DFT results

At the PBE+D3(BJ) level, A-type Lu<sub>2</sub>O<sub>3</sub>(0001) surface (17.2 Å film) shows an ionization energy of 6.50 eV.

According to r2SCAN meta-GGA, the (11-20) surface of SnGe4Si in P3m1 (4.1 Å film, hydrogen-capped) has an ionization energy of 5.10 eV.

At the r2SCAN meta-GGA level, a sheet of ordered Hf<sub>0.5</sub>Ti<sub>0.5</sub>Se<sub>2</sub> in C2/m (3 layers) shows an ionization energy of 5.57 eV.

At the r2SCAN meta-GGA level, the (010) surface of Al3AsSb2 in Imm2 (6.4 Å film) shows an ionization energy of 5.39 eV.

According to r2SCAN meta-GGA, GaAlBAs<sub>3</sub>(11-20) surface in P3m1 (3.8 Å film) has an ionization energy of 5.74 eV.

According to LAK, ordered In<sub>0.5</sub>Ga<sub>0.5</sub>As(100) surface in Pmn2<sub>1</sub> (8.3 Å film) has an ionization energy of 5.24 eV.

At the MS2 level, the (100) surface of Ga3P2As in I-4m2 (3.9 Å film) shows an ionization energy of 5.47 eV.

According to DFT (PBEsol), Si-XII(11-20) surface (11.7 Å film, hydrogen-capped) has an ionization energy of 4.41 eV.

At the revPBE level, K<sub>2</sub>S<sub>3</sub>(100) surface in Cmc2<sub>1</sub> (14.3 Å film) shows an ionization energy of 4.53 eV.

At the r2SCAN meta-GGA level, K<sub>2</sub>PtF<sub>6</sub>(10-10) surface in P-3m1 (20.4 Å film) shows an ionization energy of 6.28 eV.

According to DFT (PBE), a (001) film of ScN (about 14 Å thick, with Al for the outermost Sc) has an ionization energy of 5.30 eV.

According to HSE03, Li<sub>3</sub>As(110) surface in Fm-3m (10.8 Å film) has an ionization energy of 4.30 eV.

According to HSE06@PBE, ordered LiGa<sub>0.5</sub>Al<sub>0.5</sub>O<sub>2</sub>(010) surface in C2/m (5.7 Å film) has an ionization energy of 7.45 eV.

According to DFT (PBEsol), the (010) facet of scotlandite (PbSO<sub>3</sub>) (10.6 Å film) has an ionization energy of 6.13 eV.

At the RPBE level, a sheet of HfSSe shows an ionization energy of 5.62 eV.

According to PBE0@PBE, theta-Al<sub>2</sub>O<sub>3</sub>(110) surface (5.7 Å film) has an ionization energy of 8.89 eV.